DFT results

Task: estimate the OFR2 result for a 2D sheet of MnPd₂O₆ [P3̄1m, #162] (2-layer slab).
Answer: IP 7.37 eV

Task: estimate the PBEsol result for the (101) surface of AuAg₂S₂ [I4/mmm, #139] (10.8 Å thick).
Answer: work function φ 5.44 eV

Task: estimate the PET-MAD-S 1.6 (machine-learned potential) result for Pd₂Pt₆Si [Immm, #71].
Answer: bulk modulus B_0 212 GPa

Task: estimate the PBEsol result for the (112̄0) surface of La₂AgIn₃ [P3m1, #156] (7.3 Å thick) (remark: doubtful: the cells may differ in a second way, such as a distortion that only some of them made, so their differences needn't come from the stated change).
Answer: surface energy per unit area 1.03 J m⁻²

Q: What does LDA give for the (100) surface of Ag7Cu [Cmmm] (7.8 Å film)?
A: The work function φ is 4.73 eV.

Task: estimate the HSE06 result for a neutral O-site vacancy (V_O) (3-fold site) in Sr₂Sc₂O₅ [C2/m, #12] (supercell of 36 atoms).
Answer: average outward movement of the atoms coordinating the defect site 0.039 angstrom and max. displacement of host atoms 0.103 angstrom

Q: What does PBEsol give for Nb4Co3 [P6/mmm]?
A: The elastic stiffness coefficient c33 is 437.6 GPa, the elastic stiffness coefficient c44 is 81.47 GPa, the highest Gamma-point phonon wavenumber of the calculated cell is 366.7 1/cm, the Poisson's ratio (Hill) is 0.283, the longitudinal wave velocity of the polycrystalline aggregate is 6.423 km/s and the polycrystalline transverse sound velocity is 3.534 km/s.

Task: estimate the PBEsol result for a neutral Ni vacancy (4-fold site) in Ca2Ni3GaGe4 [P-4m2] (30-atom cell).
Answer: near-Fermi-level density of states (DOS, window half-width ≈ 0.4 eV) 0.431 states/eV per atom

Q: What does r2SCAN+rVV10 give for a Cd dopant on a Ga site (Cd_Ga) in Sc₂Ni₄GaGe₃ [P4̄m2, #115] (1 out of 4)?
A: The substitutional energy is 1.50 eV.

Q: What does r²SCAN give for the (010) surface of CrRh5 [Cmmm] (11.2 Å film)?
A: The surface energy per unit area is 2.45 J m⁻².

Q: What does SevenNet-l3i5 (machine-learned potential) give for NbCrS₅ [P2₁/m, #11] (remark: doubtful: it includes the strain energy of another functional's geometry)?
A: The enthalpy of formation is -0.69 eV/atom.

Q: What does r²SCAN give for Mn2Fe3Al3 [Immm]?
A: The enthalpy of formation is 0.00 eV/atom.

Task: estimate the evGW@r2SCAN result for a neutral Al-on-In antisite (Al_In) (5-fold site) in In₃AlO₆ [P6̄m2, #187] (supercell of 30 atoms).
Answer: calculated maximum gap around the Fermi energy 3.345 eV and calculated occupied-unoccupied gap 3.345 eV

Task: estimate the HSE06 result for an Al dopant on a Ga site (Al_Ga) in Zr₅Ga₃ [P6₃/mcm, #193] (dopant: Al, 8.33%).
Answer: near-Fermi-level density of states (DOS, window half-width ≈ 0.4 eV) 0.649 states/eV per atom

Task: estimate the vdW-DF2 result for a Na dopant on a Ba site (Na_Ba) in Ba₃NiO₄ [R3̄c, #167] (1 out of 12) (remark: doubtful: it includes the strain energy of another functional's geometry).
Answer: substitutional energy 2.97 eV

Task: estimate the PET-OMat-S (machine-learned potential) result for a neutral Mg-site vacancy (V_Mg) in Mg₂ScZn₉ [C2/m, #12] (36-atom simulation cell, with respect to the elemental phases).
Answer: defect formation enthalpy ΔH_f 1.15 eV